Computed values

crystal, space group, case, theory, remark, theoretical minimum vertical gap between the valence and conduction bands [eV], experimental value
orthorhombic CsVO₃ (cesium metavanadate), Pbcm, -, HSE06, it relaxed far from the starting structure, 4.76, -
α-K₂Hg₃Sn₂S₈, -, at the r2SCAN+rVV10 geometry, "G₀W₀@r2SCAN, plus r2SCAN's shift by spin-orbit coupling", -, 3.22, -
half-Heusler DyNiSb, -, -, "HSE06, corrected for spin-orbit coupling", 4f levels left out, 1.46, -
α-tin monoselenide, Pnma, -, r2SCAN0, -, 2.45, "smallest direct gap 1.2 eV (orthorhombic, 300 K)"
spinel MnV₂O₄, -, -, HSEsol, -, 2.48, -
orthorhombic KY(TeO₃)₂, Pnma, -, HSE06, -, 4.43, -
orthorhombic SrBi₂Nb₂O₉ (strontium bismuth niobate), Cmc2₁, -, vdW-DF2, -, 2.61, band gap 3.43 eV (orthorhombic)
pyrochlore Sn₂Ta₂O₇, -, -, HSEsol, -, 2.43, -
orthorhombic PdS2, Pbca, on the r2SCAN structure, B3LYP, it relaxed far from the starting structure, 2.38, -
orthorhombic Ba₃Tb₂P₄S₁₆, Pbcn, -, vdW-DF-cx, 4f levels left out, 2.26, -
δ-aluminium oxyhydroxide, Pmn2₁, -, SCAN, -, 6.91, -
orthorhombic PrLuSe₃, Cmcm, -, HSE06, 4f levels left out, 1.62, -